Si (Fd-3m) with In on 1.85% of the Si sites (9.2×10²⁰ cm⁻³), periodic array of neutral dopants, at the undoped r2SCAN lattice, no spin-orbit coupling by TASK on r²SCAN geometries (remark: not checked against measurements) => calculated band gap of the pristine host 1.024 eV
In2O3:Ta (Ia-3, 6.25% of In sites, [Ta] = 1.9×10²¹ cm⁻³), periodically repeated neutral dopants, site with 6 O neighbors and point symmetry 2, r2SCAN lattice constants of the pristine host, no SOC by HSE06 on r²SCAN geometries (remark: not checked against measurements) => calculated band gap of the pristine host 2.587 eV
InGaZnO4 (R3m) with Sb on 4% of the Ga sites (4.9×10²⁰ cm⁻³), crystal with Ga and Zn in separate layers, periodic array of neutral dopants, at the undoped r2SCAN lattice, no spin-orbit coupling by r2SCAN (remark: not checked against measurements) => calculated band gap of the pristine host 1.749 eV, calculated gap between occupied and unoccupied bands of the doped supercell at the sampled k-points 0.613 eV
2H-MoSe2 (space group P63/mmc) with Cl replacing 2.08% of the Se atoms (6.7×10²⁰ cm⁻³), bulk layered host at its undoped r2SCAN+rVV10 lattice constants, regularly spaced neutral dopants, without spin-orbit effects by HSE06 on r²SCAN+rVV10 geometries (remark: not checked against measurements) => calculated band gap of the pristine host 1.388 eV
SiC (polytype 3C, space group F-43m, dopant Ga, Si-site dopant occupancy 3.7%, concentration 1.8×10²¹ cm⁻³), neutral dopants arranged periodically, fixed undoped r2SCAN cell, without spin-orbit interaction by LAK on r²SCAN geometries (remark: not checked against measurements) => calculated band gap of the pristine host 2.132 eV
2H-WSe2 (space group P63/mmc) with Nb replacing 4.17% of the W atoms (6.7×10²⁰ cm⁻³), bulk layered host at its undoped r2SCAN+rVV10 lattice constants, regularly spaced neutral dopants, without spin-orbit effects by r²SCAN on r²SCAN+rVV10 geometries (remark: not checked against measurements) => calculated band gap of the pristine host 1.136 eV
InAs:C (F-43m, N_C = 2.8×10²⁰ cm⁻³, 1.56% of As sites), neutral dopants in a periodic supercell, lattice constants fixed at the undoped r2SCAN+rVV10 values, without SOC by LAK on r²SCAN geometries (remark: not checked against measurements) => calculated band gap of the pristine host 0.594 eV
Te-substituted InAs (F-43m, As-site dopant fraction 6.25%, dopant concentration 1.1×10²¹ cm⁻³), neutral dopants in a periodic supercell, lattice constants fixed at the undoped r2SCAN+rVV10 values, without SOC by TASK on r²SCAN geometries (remark: not checked against measurements) => calculated band gap of the pristine host 0.654 eV
Si-doped Ge (Fd-3m, 3.12 at.% substitutional Si, 1.4×10²¹ cm⁻³), periodic arrangement of neutral dopant atoms, undoped bulk r2SCAN cell dimensions, without spin-orbit coupling, E_CBM evaluated at L by HSE06 on r²SCAN geometries (remark: not checked against measurements; the band edge that is followed isn't the host's outermost in this method) => calculated band gap of the pristine host 0.733 eV
Si3Ge:As (P-4m2, 4.17% of Si sites, [As] = 1.5×10²¹ cm⁻³), ordered alloy, periodic array of neutral dopants, site beside 2 Si and 2 Ge, at the undoped r2SCAN lattice, site symmetry mm2, no spin-orbit coupling by HSE06 on r²SCAN geometries (remark: not checked against measurements) => calculated band gap of the pristine host 0.905 eV
GaN (P63mc) with Mg on 2.08% of the Ga sites (9.2×10²⁰ cm⁻³), periodic array of neutral dopants, at the undoped r2SCAN lattice, no spin-orbit coupling by LAK on r²SCAN geometries (remark: not checked against measurements) => calculated band gap of the pristine host 2.700 eV
SnO2 (P42/mnm) with Mo on 4.17% of the Sn sites (1.1×10²¹ cm⁻³), periodic array of neutral dopants, at the undoped r2SCAN lattice, no spin-orbit coupling by HSE06 on r²SCAN geometries (remark: not checked against measurements) => calculated band gap of the pristine host 2.828 eV
GaAs:S (F-43m, N_S = 8.1×10²⁰ cm⁻³, 3.7% of As sites), neutral dopants arranged periodically, fixed undoped r2SCAN cell, without spin-orbit interaction by LAK on r²SCAN geometries (remark: not checked against measurements) => calculated band gap of the pristine host 1.412 eV
InGaZnO4 (R3m) with Al on 11.1% of the Ga sites (1.4×10²¹ cm⁻³), crystal with Ga and Zn in separate layers, periodic array of neutral dopants, at the undoped r2SCAN lattice, no spin-orbit coupling by TASK on r²SCAN geometries (remark: not checked against measurements) => calculated band gap of the pristine host 2.672 eV, calculated gap between occupied and unoccupied bands of the doped supercell at the sampled k-points 2.733 eV
4H-SiC:B (P63mc, [B] = 1.0×10²¹ cm⁻³, 2.08% of C sites), periodically repeated neutral dopants, k site coordinated by 4 Si, r2SCAN lattice constants of the pristine host, site symmetry 3m, no SOC by r2SCAN (remark: not checked against measurements) => calculated band gap of the pristine host 2.605 eV
zinc-blende SiC (3C, F-43m) containing 7.6×10²⁰ Sb atoms/cm³ in place of 1.56% of the C atoms, neutral dopants arranged periodically, fixed undoped r2SCAN cell, without spin-orbit interaction by LAK on r²SCAN geometries (remark: not checked against measurements) => calculated band gap of the pristine host 2.134 eV